DFT results

Within MS-PBEl, the (11-20) surface of KPtO6I (P312) (10.4 Å film) is found to have an ionization potential of 6.21 eV.

Within DFT-r2SCAN, the (001) surface of CuZn2P2O8 (P-1) (18.4 Å film) is found to have an ionization potential of 7.59 eV.

Within DFT (LDA), a sheet of InGaTe2 (P-3m1) (3 layers) (remark: doubtful) is found to have an ionization potential of 5.15 eV.

Within MS1, the (100) surface of AgVF6 (C2/m) (3.9 Å film) is found to have an ionization potential of 7.38 eV.

Within DFT-HSE06, In3ScY2Se6 (010) (C2/m) (12.0 Å film) is found to have an ionization potential of 4.14 eV.

RuCa2H6 (111) (Fm-3m) (8.2 Å film) was studied in DFT-HSE06, where its ionization potential equals 4.75 eV.

A slab cut parallel to the (10-10) plane of Zn2Cd3MgS6 (about 12 Å thick ({11-20} on the underlying hexagonal axes), with Te for the outermost S) was studied in HSEsol, where its ionization potential equals 6.58 eV.

Within DFT-HSE06, the (010) surface of GaAlAsSb (Pmc21) (14.4 Å film) is found to have an ionization potential of 4.99 eV.

CrBO4 (100) (I-4) (4.6 Å film) was studied in DFT-HSE06, where its ionization potential equals 8.68 eV.

Within HISS, the (010) surface of Mn2TiSe4 (Cm) (3.5 Å film) is found to have an ionization potential of 6.67 eV.

The (010) surface of Cs2BeO2 (C2/m) (11.7 Å film) was studied in HSEsol, where its ionization potential equals 3.73 eV.

Within r²SCAN+SOC, YLaAsSb (11-20) (R3m) (6.5 Å film) is found to have an ionization potential of 3.69 eV.

A slab cut parallel to the (010) plane of Al2Ga3NP4 (about 8 Å thick (on the ordered crystal's own axes), with As for the outermost P) was studied in DFT (LDA), where its ionization potential equals 5.47 eV.

ordered Ge0.4Si0.6 (001) (C2/c) (15.5 Å film, hydrogen-capped) was studied in rSCAN, where its ionization potential equals 4.78 eV.

Within HSEsol+SOC, Cs2GeF2Cl4 (100) (I4/mmm) (10.5 Å film) is found to have an ionization potential of 7.59 eV.

Within DFT-HSE06, ZnNaKSe2 (001) (C2/c) (5.4 Å film) is found to have an ionization potential of 5.15 eV.

Within r²SCAN+rVV10, an atomically thin sheet of ordered GeS0.25Se0.75 (P2_1/m) (2 layers) is found to have an ionization potential of 5.04 eV.

Within DFT-HSE06, VTiNb2O8 (100) (Imm2) (10.0 Å film) (remark: doubtful: a label or description may not fit the structure that was computed) is found to have an ionization potential of 5.36 eV.

Within HSE12s, SnCaF6 (001) (Fm-3m) (8.4 Å film) is found to have an ionization potential of 11.77 eV.

PbBaCl4 (101) (P4/mmm) (12.2 Å film) was studied in v2-sregTM, where its ionization potential equals 7.12 eV.

Within TASK, a sheet of CuC2NH2Br (P-1) (1 layer) is found to have an ionization potential of 4.30 eV.

AlIn4N3P2 (11-20) (R3m) (3.7 Å film) was studied in DFT-HSE06, where its ionization potential equals 5.79 eV.

Within TM, the (110) surface of BaCaZnAs2 (Cmc21) (16.7 Å film) is found to have an ionization potential of 2.86 eV.

Within DFT-HSE06, Bi2Zn2Ca (10-11) (P-3m1) (10.4 Å film) is found to have an ionization potential of 4.14 eV.

Within r²SCAN+rVV10, VAgRb2Se4 (100) (Fddd) (4.4 Å film) is found to have an ionization potential of 4.13 eV.

Within SCAN, the (0001) surface of GeSi5 (R32) (12.7 Å film, hydrogen-capped) is found to have an ionization potential of 4.67 eV.

Within r²SCAN+rVV10, an atomically thin sheet of CrCoS2Br2 (P2_1/m) (1 layer) is found to have an ionization potential of 6.39 eV.

Within DFT-PBEsol, CoIrSrO6 (11-20) (P312) (7.6 Å film) (remark: doubtful) is found to have an ionization potential of 5.71 eV.

Within HISS, a neutral Se vacancy (site 2 of 2) in a sheet of Zr3S2Se4 (27-atom cell) is found to have an ionization potential of 5.03 eV.

Ag3Br2Cl2 (100) (P-1) (7.8 Å film) was studied in mBEEF, where its ionization potential equals 6.77 eV.

The (100) surface of GeSi3 (P-4m2) (9.7 Å film, hydrogen-capped) was studied in DFT-PBEsol, where its ionization potential equals 4.56 eV.

The (110) surface of KCuH2 (C2/m) (12.5 Å film) was studied in DFT-r2SCAN, where its ionization potential equals 3.21 eV.